DFT results

We ran LDA on r2SCAN+rVV10 geometries on the 180° domain boundary on (10-10) in wurtzite CuBr (IDB*, zigzag orientation, biaxial strain ε = -3% in the plane normal to [0001]) (remark: not checked against measurements; a lower form on the path isn't counted) and found that its domain wall energy density is -72.4 mJ/m².

When the 180° polarization domain wall with (110) as its wall plane in ferroelectric tetragonal PbTiO3 (equibiaxial strain of -2% transverse to the polar axis) is calculated with r2SCAN meta-GGA (remark: not checked against measurements), the domain wall energy density is 281.5 mJ/m², the DW migration barrier (whole wall, one step) is 565.1 mJ/m² and the polarisation difference between the two domains separated by the wall is 254.0 μC cm⁻².

We ran r2SCAN on r2SCAN+rVV10 geometries on the 180° domain boundary on (11-20) in wurtzite Al0.833Lu0.167N (armchair inversion domain boundary, single random configuration of 240 sites) (remark: not checked against measurements) and found that its domain wall energy density is 255 mJ/m².

When the 180° domain wall on (010) in polar orthorhombic (Pca21) Hf0.75Zr0.25O2 (with the tetragonal pattern kept and the polar layers shifted by half a cell, cations ordered with one Zr in each 12-atom cell) is calculated with HSE06 on r2SCAN+rVV10 geometries (remark: not checked against measurements; the cell's two walls differ), the domain wall energy density is 322.7 mJ/m² and the coherent domain-wall motion barrier per step, with O kept in its cation tetrahedron is 44.3 mJ/m².

When an (010)-oriented 180° domain boundary in polar orthorhombic Hf0.875Zr0.125O2, space group Pca2_1 (tetragonal mode changing sign across the wall, no offset between polar layers, locally Pbca, one random occupation of a 168-site cell) is calculated with LDA on r2SCAN+rVV10 geometries (remark: not checked against measurements), the domain wall energy density is -40 mJ/m² and the mean barrier for the wall to move one step, held flat (with oxygen crossing the cation plane) is 262 mJ/m².

We ran r2SCAN+rVV10 on the 180° domain boundary on (10-10) in wurtzite Zn0.583Mg0.417O (inversion boundary IDB* with zigzag structure, one sample of random alloy disorder on 216 sites) (remark: not checked against measurements) and found that its domain wall energy density is 163 mJ/m² and its average activation energy per unit wall area for moving a flat domain wall by one step is 210 mJ/m².

When the 180° domain boundary on (11-20) in wurtzite AlP (armchair inversion domain boundary, -3% biaxial strain perpendicular to the c axis) is calculated with HSE06 on r2SCAN+rVV10 geometries (remark: not checked against measurements), the domain wall energy density is 288 mJ/m² and the DW migration barrier (whole wall, one step) is 295.2 mJ/m².

When the 180° domain wall on (10-10) in wurtzite LiI (the zigzag inversion boundary IDB*) is calculated with LDA on r2SCAN+rVV10 geometries (remark: not checked against measurements), the domain wall energy density is 29.1 mJ/m² and the DW migration barrier (whole wall, one step) is 66.9 mJ/m².

When the 180° polarization domain wall with (100) as its wall plane in ferroelectric tetragonal KNbO3 (equibiaxial strain of -3% transverse to the polar axis) is calculated with LDA on r2SCAN+rVV10 geometries (remark: not checked against measurements), the domain wall energy density is 42.4 mJ/m².

When the 180° domain boundary on (11-20) in wurtzite GaN (armchair inversion domain boundary, -4% biaxial strain perpendicular to the c axis) is calculated with r2SCAN meta-GGA (remark: not checked against measurements), the domain wall energy density is 472 mJ/m², the DW migration barrier (whole wall, one step) is 439.3 mJ/m² and the polarisation difference between the two domains separated by the wall is 302.3 μC cm⁻².

When the 180° domain boundary on (11-20) in wurtzite Al0.750Mg0.125Zr0.125N (armchair inversion domain boundary, single random configuration of 240 sites) is calculated with PBEsol on r2SCAN+rVV10 geometries (remark: not checked against measurements), the domain wall energy density is 246 mJ/m² and the average activation energy per unit wall area for moving a flat domain wall by one step is 169 mJ/m².

We ran r2SCAN meta-GGA on the 180° domain wall on (10-10) in wurtzite ZnO (the zigzag inversion boundary IDB*, at -3% biaxial strain across the polar axis) (remark: not checked against measurements) and found that its domain wall energy density is 202.3 mJ/m², its DW migration barrier (whole wall, one step) is 349.0 mJ/m² and its polarisation difference between the two domains separated by the wall is 196.0 μC cm⁻².